First-principles data

Formula	Space group	Theory	Magnetic moment [Bohr magnetons per atom]
hexagonal Ag6ZnAl	No. 187	r2SCAN	0.00